{"formula": "YSc3In2N6", "sg": "P3m1", "case": "P substituting for N (site 1 of 6), 1 in 24", "xc": "HSE06", "remark": "doubtful: it includes the strain energy of another functional's geometry", "substitution energy [eV]": 2.5}
{"formula": "Sc4IrCo2", "sg": "R-3m", "case": "Al substituting for Co, 1 in 8", "xc": "PET-OMat-S (machine-learned potential)", "substitution energy [eV]": -0.1}
{"formula": "Mg₆RhIn₂", "sg": "No. 157", "case": "substitutional gallium impurity at the indium site, site fraction 1/12", "xc": "HSE06", "substitution energy [eV]": 0.0}
{"formula": "Ge₃Si", "sg": "No. 51", "case": "substitutional lead impurity at the germanium site (site 3 of 3), site fraction 1/24", "xc": "HSE06", "substitution energy [eV]": 1.1}
{"formula": "Sn₄GeSi₃", "sg": "No. 38", "case": "substitutional phosphorus impurity at the germanium site, site fraction 1/4", "xc": "r2SCAN+rVV10", "substitution energy [eV]": 0.3}
{"formula": "AgCuNiSn", "sg": "No. 40", "case": "substitutional gold impurity at the copper site, site fraction 1/8", "xc": "r2SCAN", "substitution energy [eV]": 0.1}
{"formula": "CrTiTaC₃", "sg": "No. 8", "case": "substitutional manganese impurity at the chromium site (site 2 of 2), site fraction 1/4", "xc": "LDA", "remark": "doubtful: it includes the strain energy of another functional's geometry", "substitution energy [eV]": 0.1}
{"formula": "TiPd4Al3", "sg": "R-3m", "case": "Ge substituting for Al (site 1 of 2), 1 in 12", "xc": "PBEsol", "substitution energy [eV]": 1.4}
{"formula": "Cs₂RbFeF₆", "sg": "No. 225", "case": "substitutional cobalt impurity at the iron site, site fraction 1/4", "xc": "PBEsol", "substitution energy [eV]": 1.8}
{"formula": "ZrCo₄Au", "sg": "No. 216", "case": "substitutional aluminum impurity at the cobalt site, site fraction 1/16", "xc": "PET-OMat-S (machine-learned potential)", "substitution energy [eV]": -0.9}
{"formula": "In₅Al", "sg": "No. 69", "case": "substitutional germanium impurity at the aluminum site, site fraction 1/4", "xc": "r2SCAN+SOC", "remark": "doubtful: it includes the strain energy of another functional's geometry", "substitution energy [eV]": 0.2}
{"formula": "BiCo2F9", "sg": "P321", "case": "O substituting for F (next to 1 Co), 1 in 27", "xc": "PBEsol", "remark": "not the ground state", "substitution energy [eV]": 2.0}
{"formula": "AlB2-type YB₂", "case": "substitutional rhodium impurity at the yttrium site, site fraction 1/8", "xc": "PBEsol", "substitution energy [eV]": 1.3}
{"formula": "NiCu6Zn", "sg": "P4/mmm", "case": "Li substituting for Cu (site 1 of 2), 1 in 24", "xc": "PET-MAD-S 1.6 (machine-learned potential)", "substitution energy [eV]": -0.1}
{"formula": "BaLaSi₂", "sg": "No. 11", "case": "substitutional lutetium impurity at the barium site, site fraction 1/8", "xc": "HSE06", "substitution energy [eV]": 0.4}
{"formula": "MnAg₃Se₄", "sg": "No. 121", "case": "substitutional rhenium impurity at the manganese site, site fraction 1/4", "xc": "MS1", "remark": "doubtful: it includes the strain energy of another functional's geometry", "substitution energy [eV]": 1.0}
{"formula": "Zn₃Sb₂", "sg": "No. 2", "case": "substitutional sulfur impurity at the antimony site (site 2 of 2), site fraction 1/12", "xc": "HSE06", "remark": "doubtful: it includes the strain energy of another functional's geometry", "substitution energy [eV]": -0.1}
{"formula": "CsCl-type RhIn", "case": "substitutional sodium impurity at the rhodium site, site fraction 1/16", "xc": "TPSS", "remark": "doubtful: it includes the strain energy of another functional's geometry", "substitution energy [eV]": 1.6}
{"formula": "Fe₂GaAl", "sg": "No. 221", "case": "substitutional copper impurity at the gallium site (site 1 of 2), site fraction 1/8", "xc": "PBEsol", "substitution energy [eV]": 0.9}
{"formula": "Ti4CuAl3", "sg": "P3m1", "case": "Ga substituting for Al (next to 9 Al and 3 Cu), 1 in 12", "xc": "PBEsol", "substitution energy [eV]": 0.1}
{"formula": "HfWSi", "sg": "Pnma", "case": "Li substituting for W, 1 in 8", "xc": "LDA", "remark": "doubtful: it includes the strain energy of another functional's geometry", "substitution energy [eV]": 0.8}
{"formula": "Si₂GeSn", "sg": "No. 156", "case": "substitutional bismuth impurity at the tin site (next to 3 Ge and 1 Si), site fraction 1/12", "xc": "PBEsol", "remark": "doubtful", "substitution energy [eV]": 0.8}
{"formula": "NaRuBi2O6", "sg": "R3", "case": "Se substituting for O (3-fold site), 1 in 18", "xc": "HSE06", "remark": "doubtful: it includes the strain energy of another functional's geometry", "substitution energy [eV]": 1.9}
{"formula": "rock-salt SrO", "case": "substitutional lead impurity at the strontium site, site fraction 1/16", "xc": "r2SCAN", "substitution energy [eV]": 3.7}